## reaction Al(N(CH3)2)(iPr-amd)* → Al(N(CH3)2)* + iPr-amd* on Al/Co-terminated CoAl(110), iPr-amd: N,N'-diisopropylacetamidinate
r²SCAN+rVV10//rev-vdW-DF2 results
remark: this method puts whole depositions too far uphill; the slab's lower magnetic state isn't used
reaction energy with each species adsorbed separately: 0.21 eV